crystal	symmetry	system	method	remark	result
La₃Pt₂	No. 148	(0001)-oriented surface, slab: large	r2SCAN meta-GGA	-	adsorption energy of CO by r2SCAN -2.007 eV
PrGd₇Ga₈O₂₄	No. 8	-	r2SCAN meta-GGA	4f levels left out	calculated band gap 4.60 eV